First-principles data

RbTl2TaSe4 in I-42m by the Bethe-Salpeter equation (on r2SCAN's bands) -> S1 exciton binding energy (BSE) 0.314 eV, ΔEST 225.7 meV